Simulation summary

Within PET-MAD-S 1.6 (machine-learned potential), K2PdBrCl3 (Amm2, no. 38) is found to have a formation energy referenced to the P4/mmm phases of K2PdBr4 and K2PdCl4 of -0.165 meV/atom.
TbYAl8 (Imm2, no. 44) was studied in PBEsol, where its highest spin magnetic moment among all atomic sites equals 5.900 Bohr magnetons and its formation energy referenced to the Imma phases of TbAl4 and YAl4 equals -0.448 meV/atom.